DFT results

We ran DFT-PBEsol on Li2Cu5S5 in P3m1 and found that its net magnetic moment is 0.00 μB per atom. We ran DFT-HSE06 on NaGaO2 in Pna21 and found that its net magnetic moment is 0.00 μB per atom. When SnBaK₂Se₄ in Fddd is calculated with DFT-PBE, the net magnetic moment is 0.00 μB per atom. We ran DFT-r2SCAN on MgCa in Pm-3m and found that its net magnetic moment is 0.00 μB per atom.